Computed values

DFT (PBEsol) gives the neutral V_Al defect in AlRu2BiO6 (R3) (40-atom cell, chemical potentials of the pure elements) (remark: doubtful) an E_f of 4.89 eV.
AM05 gives the neutral H_i defect in AlCu3 (P6_3/mmc) (Al-rich limit, 24-atom supercell) (remark: doubtful: it includes the strain energy of another functional's geometry) an E_f of 0.41 eV.
hybrid DFT (HSE06) gives the neutral B_i defect in Pd7MgSb2As2 (C2/m) (48-atom cell, chemical potentials of the pure elements) (remark: doubtful: it includes the strain energy of another functional's geometry) an E_f of 0.57 eV.
MS-B86bl gives the neutral Mo_W defect (next to 4 Mo and 4 W) in ordered W0.75Mo0.25 (Fm-3m) (Mo-rich limit, 32-atom supercell) (remark: doubtful: it includes the strain energy of another functional's geometry) an E_f of 0.00 eV.
PET-OMat-S (machine-learned potential) predicts that the neutral V_Al defect in Al2FeMn (Fm-3m) (32-atom cell, chemical potentials of the pure elements) has an E_f of 2.12 eV.
hybrid DFT (HSE06) predicts that the neutral Sb_Ca defect (3-fold site) in Ca5SbP2 (I4/mcm) (32-atom cell, chemical potentials of the pure elements) (remark: doubtful: it includes the strain energy of another functional's geometry) has an E_f of 1.85 eV.
hybrid DFT (HSE06) predicts that the neutral V_Al defect in Al2ZnAu4La (R-3m) (32-atom cell, chemical potentials of the pure elements) (remark: doubtful: it includes the strain energy of another functional's geometry) has an E_f of 1.30 eV.
rVV10 predicts that the neutral V_Se defect in Mo2S2SeTe (P-6m2) (36-atom cell, chemical potentials of the pure elements) has an E_f of 2.77 eV.